First-principles data

sodium tin bromide (Cmc2_1, No. 36), (010) biaxial strain, ε∥ = +1.5%, ε⊥ = 0
functional: r2SCAN+rVV10
lowest zone-centre optic mode frequency (negative when imaginary): 26.38 cm-1

yttrium indium oxide (P6_3/mmc, No. 194)
functional: HSE06
lowest zone-centre optic mode frequency (negative when imaginary): 39.04 cm-1

Au2LiZn4 (R-3m, No. 166)
functional: PET-MAD-S 1.6 (machine-learned potential)
lowest zone-centre optic mode frequency (negative when imaginary): 26.84 cm-1

LaIr2B2N (I4/mmm), -0.8% uniaxial strain along [001]
functional: HSE03
lowest zone-centre optic mode frequency (negative when imaginary): 104.7 cm-1